Calculated properties

At the HSE level, PbDy₂Te₄ (space group P2/m) (remark: 4f moments left out) shows a net moment of 0.0 μB per atom.
At the r²SCAN level, Cd5OS4 (space group I-4m2) shows a net moment of 0.0 μB per atom.